Simulation summary

rev-vdW-DF2 run on Pd in place of one Ti atom 1.3 Å below the Al-terminated γ-TiAl(110) surface, indices of the four-atom cell finished: h_Pd above the clean-surface top atomic plane = -1.15 Å, off-site displacement of Pd = 0.17 Å, minimum Pd–Al interatomic distance = 2.64 Å, minimum Pd–Ti interatomic distance = 2.84 Å, Bader net atomic charge Q(Pd) = -1.83 e, maximal displacement magnitude among host atoms = 0.12 Å
rev-vdW-DF2 run on Pd in place of one Ti atom 4.5 Å below the Si-terminated C49-TiSi2(021) surface, axes a < c < b (remark: the real surface would probably be partly covered by its own adatoms) finished: h_Pd above the clean-surface top atomic plane = -3.86 Å, off-site displacement of Pd = 0.61 Å, minimum Pd–Si interatomic distance = 2.44 Å, Bader net atomic charge Q(Pd) = -0.71 e, maximal displacement magnitude among host atoms = 0.35 Å